First-principles data

ZrRhPdCo in Pmmm, #47
functional: PET-OMat-S (machine-learned potential)
K0: 164 GPa

Ti2CoCu in P4/mmm, #123
functional: PBEsol
K0: 162 GPa

MnCo2Ga3 in P4/mmm, #123
functional: r2SCAN
K0: 150 GPa

Ti3Bi2Sb in Cmcm
functional: MACE-MPA-0 (machine-learned potential)
K0: 80 GPa

Zr2TeSe in P-1
functional: PET-OMat-S (machine-learned potential)
K0: 98 GPa

ScVMo4 in C2/m
functional: PET-OMat-S (machine-learned potential)
K0: 176 GPa

Ac2CrAlO6 in P4/mmm, #123
functional: r2SCAN
remark: not the ground state
K0: 199 GPa

NaAg3HfTe4 in P-43m, #215
functional: MACE-MPA-0 (machine-learned potential)
K0: 26 GPa